{"compound": "SnIn3GeSbAs2 (11-20)", "space_group": "R3m", "method": "r2SCAN", "ionisation energy [eV]": 4.81}
{"compound": "Pt3C", "space_group": "R-3m", "method": "r2SCAN", "formation energy [eV/atom]": 0.17}
{"compound": "BaMo2O7", "space_group": "Cc", "method": "r2SCAN", "average volume per atom [Å³ per atom]": 14.5}
{"compound": "PtCuO2", "space_group": "I4122", "method": "r2SCAN+U", "rigidity modulus [GPa]": 48, "modulus of elasticity [GPa]": 132}
{"compound": "AlZnN", "space_group": "Pm", "method": "r2SCAN", "average volume per atom [Å³ per atom]": 12.2}
{"compound": "BeMn2As2", "space_group": "P42/nmc", "method": "r2SCAN", "rigidity modulus [GPa]": 42, "modulus of elasticity [GPa]": 105}
{"compound": "Fe7Al", "space_group": "C2/m", "method": "r2SCAN", "average volume per atom [Å³ per atom]": 11.9}
{"compound": "Au2RuO5", "space_group": "P21/m", "method": "r2SCAN", "maximum local moment m_max [Bohr magnetons]": 0.77, "saturation magnetic polarisation J_s [T]": 0.00, "absolute DOS spin polarization at E_F [%]": 0.00, "energetic preference for ferromagnetism over the lowest-lying alternative ordering [meV per magnetic atom]": -101}